Simulation summary

Ce₂BiO₂ [I4/mmm] was studied in SevenNet-0 (machine-learned potential), where its enthalpy of formation equals -2.63 eV atom⁻¹.
Within r²SCAN, Ta₂NbMoCo₁₂ [Imm2] (remark: doubtful: it includes the strain energy of another functional's geometry) is found to have an enthalpy of formation of 0.01 eV atom⁻¹.
Within PET-OMat-S (machine-learned potential), Sc₂GaAl₃N₆ [C2/m] is found to have an enthalpy of formation of -1.24 eV atom⁻¹.
A sheet of Sc4SeS5 was studied in DFT-LDA (remark: doubtful: it includes the strain energy of another functional's geometry), where its enthalpy of formation equals -1.87 eV atom⁻¹.